Computed values

## platinum dialuminide (PtAl2) (space group Fm-3m), freestanding nanowire (growth direction [100], diameter 1.15 nm), 36-atom Al24Pt12 repeat unit
r²SCAN results
fraction of bulk bonds broken in the ideal cut (bond cutoff 3.07 Å): 21 %
share of atoms with fewer nearest neighbours than in the bulk (ideal cut): 64 %

## Al3Hf (space group I4/mmm), freestanding nanowire (growth direction [001], diameter 0.77 nm), tI8 D0₂₂ lattice, 24 atoms per period along the axis, as Al18Hf6
r²SCAN results
fraction of bulk bonds broken in the ideal cut (bond cutoff 3.33 Å): 36 %
share of atoms with fewer nearest neighbours than in the bulk (ideal cut): 100 %

## AlMo3 (space group Pm-3n), freestanding nanowire (growth direction [111], diameter 0.74 nm), 24-atom Al6Mo18 repeat unit
r²SCAN results
fraction of bulk bonds broken in the ideal cut (bond cutoff 3.32 Å): 37 %
share of atoms with fewer nearest neighbours than in the bulk (ideal cut): 88 %

## WC (space group P-6m2), free-standing 1.49 nm diameter [10-10] nanowire, 84 atoms per repeat, as W42C42
r²SCAN results
fraction of bulk bonds broken in the ideal cut (bond cutoff 2.64 Å): 15 %
share of atoms with fewer nearest neighbours than in the bulk (ideal cut): 45 %

## Al3Ir (space group P63/mmc), freestanding nanowire (growth direction [2-1-10], diameter 0.95 nm), 20-atom Al15Ir5 repeat unit
r²SCAN results
fraction of bulk bonds broken in the ideal cut (bond cutoff 3.06 Å): 26 %
share of atoms with fewer nearest neighbours than in the bulk (ideal cut): 75 %